With DFT-r2SCAN, we obtain for I bound to the Ir vacancy in IrSi (Pnma, #62) (I next to 6 Si and 4 Ir) (remark: not checked against measurements; the lowest interstitial has a host atom off its site, which may take a high barrier to reach; the small cell strains the interstitial, raising its energy) an interstitial I–vacancy binding energy without zero-point correction (positive = attractive) of 2.06 eV and a vacancy trapping energy of interstitial iodine with zero-point correction (positive when trapping is favorable) of 2.06 eV.
Calculations on I bound to the Al vacancy in IrAl (Pm-3m, #221) (I next to 8 Ir and 6 Al) with DFT-r2SCAN (remark: not checked against measurements; the real crystal is probably full of vacancies, unlike this ideal one; the small cell strains the interstitial, raising its energy) yield an interstitial I–vacancy binding energy without zero-point correction (positive = attractive) of 7.08 eV and a vacancy trapping energy of interstitial iodine with zero-point correction (positive when trapping is favorable) of 7.09 eV.
Calculations on I bound to the Ti vacancy in Ti2N (P4_2/mnm, #136) (I next to 8 Ti and 2 N, host N displaced off the lattice sites) with RPBE on rescaled r²SCAN geometries (remark: not checked against measurements; the lowest interstitial has a host atom off its site, which may take a high barrier to reach; in the undisturbed crystal it would dissolve less, bind to vacancies more strongly and perhaps move faster; the small cell strains the interstitial, raising its energy) yield an interstitial I–vacancy binding energy without zero-point correction (positive = attractive) of 5.17 eV and an I–vacancy binding energy (relative to interstitial I, positive for attraction, with r2SCAN ZPE correction) of 5.18 eV.